{"formula": "cubic Rb3Bi", "xc": "r2SCAN+rVV10 shifted to the HSE06 gap", "direct absorption at 589 nm [per μm]": 17, "efficiency of an ideal solar cell 0.5 μm thick by direct absorption [%]": 18.0}
{"formula": "RbPuS4", "sg": "P4/nbm", "xc": "r²SCAN", "formation energy [eV per atom]": -1.33}
{"formula": "Ca2Sn3Bi3", "sg": "P-62m", "xc": "r2SCAN+rVV10", "interband ε2 (0.5 eV)": 20, "interband ε2 (0.75 eV)": 18, "interband ε2 (1 eV)": 19, "interband ε2 (1.25 eV)": 27, "interband ε2 (1.5 eV)": 26, "interband ε2 (2 eV)": 39}
{"formula": "Ca2CoAlO5", "sg": "P1", "xc": "r2SCAN+U", "nearest neighbours (Al–O) [Å]": 1.73, "nearest neighbours (Co–O) [Å]": 1.86, "nearest neighbours (Ca–O) [Å]": 2.27}
{"formula": "Sc3Rh2Ge4", "sg": "C2/m", "xc": "r²SCAN", "elastic constant (C46) [GPa]": 1.6}
{"formula": "YCuZn", "sg": "C2/m", "xc": "r²SCAN", "plasma frequency [eV]": 4.17, "rms Fermi velocity [×10⁵ m/s]": 4.63, "resistivity times mean free path [×10⁻¹⁶ Ω m²]": 14.2, "lowest plasma frequency [eV]": 3.24, "highest plasma frequency [eV]": 4.81, "resistivity times mean free path along best axis [×10⁻¹⁶ Ω m²]": 12.0}
{"formula": "YPd2F11", "sg": "I4/mcm", "xc": "r²SCAN", "energy above hull [meV/atom]": 52, "cohesive energy [eV/atom]": 3.80, "density [g/cm³]": 4.44}
{"formula": "BaCoNb2O8", "sg": "P-1", "xc": "r2SCAN+U", "formation energy [eV per atom]": -2.52}
{"formula": "tetragonal CsSnI3", "xc": "r2SCAN+rVV10 shifted to the HSE06 gap", "refractive index at long wavelengths": 2.68, "electronic permittivity": 7.19, "refractive index at 589 nm": 3.06, "birefringence at long wavelengths": 0.248, "birefringence at 589 nm": 0.022, "onset of direct absorption at 1 per μm [eV]": 0.87}
{"formula": "alpha-SnO", "xc": "r2SCAN+rVV10", "interband onset [eV]": 2.26, "sunlight absorbed by an opaque piece [%]": 73, "daylight through a 10 nm film [%]": 68, "width of hyperbolic range [eV]": 0.00, "mean interband ε2 from 800 to 2500 nm": 0.00}
{"formula": "Ag2HgO4", "sg": "I4_1/a", "xc": "HSE06", "calculated least direct gap [eV]": 1.90, "calculated band gap with spin-orbit coupling [eV]": 1.87, "calculated least direct gap with spin-orbit coupling [eV]": 1.87}
{"formula": "CsKSnSeS2", "sg": "C2/m", "xc": "r2SCAN+rVV10", "bulk over shear modulus": 2.85, "longitudinal sound speed [km/s]": 2.64, "transverse sound speed [km/s]": 1.29, "mean sound speed [km/s]": 1.45, "Debye temperature [K]": 134, "minimum lattice thermal conductivity [W/(m K)]": 0.28}
{"formula": "KCa2ReN4", "sg": "Pmn2_1", "xc": "r²SCAN", "volume [Å³ per atom]": 17.5}
{"formula": "CuCoMnO4", "sg": "P4_122", "xc": "r2SCAN+U", "mean electron effective mass [electron masses]": 1.10}
{"formula": "Sr6ZnOs2O12", "sg": "C2/m", "xc": "r²SCAN", "hole mass (along b) [m_e]": 0.85, "hole mass (at 2° from a) [m_e]": 11}
{"formula": "AcCrRuO6", "sg": "C2", "xc": "r2SCAN+U", "electron density of states mass [m_e]": 7.5, "effective density of conduction states at 300 K [per cm³]": 5.2e+20, "distance to the next conduction band of its spin [eV]": 0.47, "hole mass [m_e]": 2.4, "hole density of states mass [m_e]": 2.3, "effective density of valence states at 300 K [per cm³]": 8.6e+19}
{"formula": "Sr2Rh3IrSn4", "sg": "P-4m2", "xc": "r²SCAN", "shear modulus [GPa]": 32.0, "Young's modulus [GPa]": 87.0, "Poisson ratio": 0.36, "density [g/cm³]": 8.63, "hydrostatic bulk modulus [GPa]": 103, "universal anisotropy index": 0.16}
{"formula": "TiMnRu2", "sg": "P4/mmm", "case": "99Ru Mössbauer spectrum", "xc": "r²SCAN", "isomer shift against Ru metal (Ru) [mm/s]": -0.05, "quadrupole coupling (Ru) [mm/s]": -0.21, "field gradient Vzz (Ru) [×10²¹ V/m²]": -2.77, "field gradient's asymmetry (Ru)": 0.28}
{"formula": "CaLa2C", "sg": "P-3m1", "xc": "r²SCAN", "electrons per atom (filled shells, La 5d)": 2.1, "electrons per atom (filled shells, La 4f)": 0.1, "band centre from the Fermi level (filled shells, La 4f) [eV]": -1.64, "electrons per atom (filled shells, C 2p)": 3.1, "band centre from the Fermi level (filled shells, C 2p) [eV]": -1.88}
{"formula": "Ac3Al5SnO14", "sg": "P321", "xc": "r²SCAN", "distance to the next valence band [eV]": 0.00}
{"formula": "Pd2ZnSi", "sg": "Cmcm", "xc": "r²SCAN", "colour CIELAB (L*)": 80, "colour CIELAB (a*)": -2, "colour CIELAB (b*)": 5, "colour CIELAB (C*)": 6}
{"formula": "Co6RhIr", "sg": "P-6m2", "xc": "r²SCAN", "net magnetic moment [μB per atom]": 1.61}
{"formula": "BaCaCu10", "sg": "Pmmm", "xc": "r²SCAN", "states at the Fermi level per eV per atom of its element (Ba 5d)": 0.89, "states at the Fermi level per eV per atom of its element (Ca 3d)": 0.50, "states at the Fermi level per eV per atom of its element (Cu 3d)": 0.11}
{"formula": "Y2Ni3Ga6", "sg": "P-62m", "xc": "r²SCAN", "nearest neighbours (Ni–Ga) [Å]": 2.34, "nearest neighbours (Y–Ga) [Å]": 3.06}